formula, space group, functional, cell volume per atom [A^3/atom]
Na2LaReN4, I-4, PBEsol, 17
InLuSe2, "R3m, #160", PBEsol, 26